Within MACE-MPA-0 (machine-learned potential), V3Mo2Rh (P4/mmm, tetragonal) is found to have a bulk modulus B_0 of 252 GPa. Within HSE, the (100) face of SrTcO3 (C2/m, monoclinic) (thickness t = 12.2 Å) is found to have a calculated E_g of 1.67 eV. The (110) face of BaSrSi (F-43m, cubic) (thickness t = 10.9 Å) was studied in MS-B86bl, where its calculated E_g equals 0.39 eV. TiAu2Ga (P4/mmm, tetragonal) was studied in DFT-LDA, where its density of states within about 0.4 eV of the Fermi energy equals 0.796 states/eV per atom, its spin polarization near the Fermi level equals 0.02 % and its highest spin magnetic moment among all atomic sites equals 0.197 μB. Within GGA-PBEsol, a neutral Sr vacancy in SrPd2Bi2 (P-1) (30-atom cell) is found to have a density of states within about 0.4 eV of the Fermi energy of 0.496 states/eV per atom. The (110) surface of Li2SiO3 (Cmc21) (9.3 Å film) was studied in GGA-PBEsol, where its valence band maximum below the vacuum level equals 5.82 eV. A sheet of Sb2SSeTe (C2/m) (1 layer) was studied in r2SCAN+D4+SOC (remark: doubtful: it includes the strain energy of another functional's geometry), where its formation energy per atom equals -0.20 eV atom⁻¹. Hf4Te3SeH4I4 (R3m, rhombohedral) was studied in MACE-MPA-0+D3(BJ) (machine-learned potential), where its volume per atom equals 21.8 Å³/atom. zinc blende BaS was studied in HSE, where its calculated E_g equals 3.67 eV. As measured, BaS (NaCl type, Fm-3m) has a band gap of 3.81 eV (single crystal, 2 K, indirect, X conduction band to Gamma valence band). Within TM, Ir substituting for Si (site 5 of 5) in SiC (P3m1) (1 in 20) (remark: doubtful: it includes the strain energy of another functional's geometry) is found to have an energy of substitution of 4.74 eV. Within DD-RSH-CAM, O_F in MgTl2MnF6 (Fm-3m, cubic) (substituted fraction x = 1/18) is found to have a calculated energy of the lowest unoccupied state relative to the highest occupied state of 4.366 eV, a total spin moment per cell of 14 μB and a highest spin magnetic moment among all atomic sites of 4.559 μB. Re substituting for Si in BaSi2 (P4332) (1 in 16) was studied in DFT-LDA (remark: doubtful: it includes the strain energy of another functional's geometry), where its energy of substitution equals 1.94 eV. Co3NiCu2 (Pm) was studied in EAM (force field), where its polycrystalline shear modulus in the Voigt-Reuss-Hill approximation equals 66.37 GPa, its Hill-averaged Young's modulus equals 175.1 GPa, its isotropic Poisson ratio (VRH) equals 0.319, its longitudinal acoustic velocity (polycrystalline average) equals 5.307 km/s, its transverse elastic wave velocity in the polycrystal equals 2.734 km/s and its θ_D from the mean sound velocity equals 406.2 K. Sc4AsSe4 (I4/m, tetragonal) was studied in GGA-PBEsol, where its C33 equals 174.0 GPa, its C44 equals 34.20 GPa, its isotropic Poisson ratio (VRH) equals 0.224, its longitudinal acoustic velocity (polycrystalline average) equals 5.144 km/s, its transverse elastic wave velocity in the polycrystal equals 3.068 km/s and its θ_D from the mean sound velocity equals 363.7 K. Within HSE, BeZn4Se3Te2 (Imm2, orthorhombic) is found to have a volume per atom of 24.1 Å³/atom. Within r2SCAN+rVV10, the (100) face of Y2ZnSn (P21/m, monoclinic) (thickness t = 11.2 Å) is found to have a density of states within about 0.2 eV of the Fermi energy of 0.968 states/eV per atom.